Simulation summary

LDA predicts that P42/nmc-phase ZrO2 whose cation sites are 3.12% Sr and whose O sites are 1.56% vacant, the vacancies compensating the dopant (epitaxial constraint: polar phase (001), biaxial strain -1%, orientation of lowest energy for this phase, 1 SQS, Zr31SrO63) (remark: not checked against measurements) has a shortest edge of the pseudocubic cell of 4.971 Å, a middle edge of the pseudocubic cell of 5.061 Å and a longest edge of the pseudocubic cell of 5.170 Å.
PBEsol gives tetragonal (P42/nmc) ZrO2 with Ce on 3.12% of the cation sites (stress-free, one quasi-random Zr31CeO64 cell) a shortest edge of the pseudocubic cell of 5.080 Å, a middle edge of the pseudocubic cell of 5.080 Å and a longest edge of the pseudocubic cell of 5.185 Å.
r2SCAN predicts that non-polar orthorhombic (Pbcn) Hf0.5Zr0.5O2 with Sc on 12.5% of the cation sites and Ta on 12.5% of the cation sites (stress-free, one quasi-random Hf12Zr12Sc4Ta4O64 cell) (remark: not checked against measurements) has a shortest edge of the pseudocubic cell of 4.904 Å, a middle edge of the pseudocubic cell of 5.212 Å and a longest edge of the pseudocubic cell of 5.727 Å.
r²SCAN+rVV10 predicts that monoclinic (P21/c) HfO2 with Sc on 6.25% of the cation sites and compensating vacancies on 1.56% of the O sites (clamped to the polar phase's (001) plane at -1% biaxial strain, in its own lowest orientation, one quasi-random Hf30Sc2O63 cell) (remark: not checked against measurements) has a shortest edge of the pseudocubic cell of 4.969 Å, a middle edge of the pseudocubic cell of 5.172 Å and a longest edge of the pseudocubic cell of 5.291 Å.
LDA predicts that Al-doped monoclinic HfO2 (P21/c) with Al on 12.5% of cation sites and charge-compensating vacancies on 3.12% of O sites (epitaxial constraint: polar phase (111), biaxial strain +2%, orientation of lowest energy for this phase, 1 SQS, Hf28Al4O62) (remark: not checked against measurements; the monoclinic phase is strongly distorted) has a shortest edge of the pseudocubic cell of 5.008 Å, a middle edge of the pseudocubic cell of 5.093 Å and a longest edge of the pseudocubic cell of 5.373 Å.
r²SCAN+rVV10 gives the orthorhombic antipolar polymorph of ZrO2 with Pbca symmetry (in-plane lattice fixed to the polar phase's (111) plane at -2% biaxial strain, most stable orientation of this phase) (remark: not checked against measurements) a shortest edge of the pseudocubic cell of 5.004 Å, a middle edge of the pseudocubic cell of 5.048 Å and a longest edge of the pseudocubic cell of 5.222 Å.
PBEsol predicts that polar orthorhombic Hf0.5Zr0.5O2 (space group Pca2₁) (epitaxial constraint: polar phase (001), biaxial strain -3%, orientation of lowest energy for this phase, 1 SQS, Hf16Zr16O64) (remark: not checked against measurements) has a shortest edge of the pseudocubic cell of 4.883 Å, a middle edge of the pseudocubic cell of 5.085 Å and a longest edge of the pseudocubic cell of 5.297 Å.
LDA predicts that ZrO2:Al,Ta (6.25 and 6.25 cat%, respectively) in the monoclinic P21/c phase (epitaxial constraint: polar phase (001), biaxial strain 0%, orientation of lowest energy for this phase, 1 SQS, Zr28Al2Ta2O64) (remark: not checked against measurements) has a shortest edge of the pseudocubic cell of 4.977 Å, a middle edge of the pseudocubic cell of 5.205 Å and a longest edge of the pseudocubic cell of 5.208 Å.
LDA gives Sc-doped monoclinic Hf0.5Zr0.5O2 (P21/c) with Sc on 6.25% of cation sites and charge-compensating vacancies on 1.56% of O sites (epitaxial constraint: polar phase (111), biaxial strain 0%, orientation of lowest energy for this phase, 1 SQS, Hf15Zr15Sc2O63) (remark: not checked against measurements; the monoclinic phase is strongly distorted) a shortest edge of the pseudocubic cell of 5.028 Å, a middle edge of the pseudocubic cell of 5.129 Å and a longest edge of the pseudocubic cell of 5.312 Å.
PBEsol predicts that monoclinic (P21/c) HfO2 with Si on 6.25% of the cation sites and uncompensated vacancies on 1.56% of the O sites (stress-free, one quasi-random Hf30Si2O63 cell) (remark: not checked against measurements) has a shortest edge of the pseudocubic cell of 5.094 Å, a middle edge of the pseudocubic cell of 5.100 Å and a longest edge of the pseudocubic cell of 5.307 Å.
PBEsol gives HfO2 in the tetragonal P42/nmc phase with 12.5% titanium substitution on the cation sublattice (epitaxial constraint: polar phase (001), biaxial strain -2%, orientation of lowest energy for this phase, 1 SQS, Hf28Ti4O64) (remark: not checked against measurements; the tetragonal cell is distorted, and is tetragonal only on average) a shortest edge of the pseudocubic cell of 4.878 Å, a middle edge of the pseudocubic cell of 5.104 Å and a longest edge of the pseudocubic cell of 5.245 Å.
PBEsol gives polar orthorhombic (Pca21) ZrO2 with Gd on 6.25% of the cation sites and compensating vacancies on 1.56% of the O sites (clamped to the polar phase's (001) plane at +3% biaxial strain, in its own lowest orientation, one quasi-random Zr30Gd2O63 cell) (remark: not checked against measurements) a shortest edge of the pseudocubic cell of 4.980 Å, a middle edge of the pseudocubic cell of 5.229 Å and a longest edge of the pseudocubic cell of 5.420 Å.
r²SCAN+rVV10 predicts that P42/nmc-phase Hf0.5Zr0.5O2 whose cation sites are 18.8% Sm and whose O sites are 4.69% vacant, the vacancies compensating the dopant (no applied stress, one SQS realization with cell contents Hf13Zr13Sm6O61) (remark: not checked against measurements; the tetragonal cell is distorted, and is tetragonal only on average; nearer to cubic than to tetragonal) has a shortest edge of the pseudocubic cell of 5.156 Å, a middle edge of the pseudocubic cell of 5.158 Å and a longest edge of the pseudocubic cell of 5.163 Å.
r²SCAN+rVV10 gives antipolar o-HfO2 (Pbca) with 9.38% anion-site N doping compensated by V_O on 4.69% of O sites (Hf32O55N6 supercell, cell shape and volume relaxed to zero stress) (remark: not checked against measurements) a shortest edge of the pseudocubic cell of 5.032 Å, a middle edge of the pseudocubic cell of 5.074 Å and a longest edge of the pseudocubic cell of 5.158 Å.
HSE06 gives tetragonal (P42/nmc) ZrO2 with Ge on 6.25% of the cation sites, with the dopants filling adjacent cation planes in turn, normal to the polar phase's c axis (stress-free, Zr30Ge2O64 cell) (remark: not checked against measurements) a shortest edge of the pseudocubic cell of 5.060 Å, a middle edge of the pseudocubic cell of 5.067 Å and a longest edge of the pseudocubic cell of 5.200 Å.
r²SCAN+rVV10 gives monoclinic (P21/c) ZrO2 with Al on 6.25% of the cation sites, Si on 3.12% of the cation sites and compensating vacancies on 1.56% of the O sites (stress-free, one quasi-random Zr29Al2SiO63 cell) (remark: not checked against measurements; the monoclinic phase is strongly distorted) a shortest edge of the pseudocubic cell of 5.121 Å, a middle edge of the pseudocubic cell of 5.126 Å and a longest edge of the pseudocubic cell of 5.351 Å.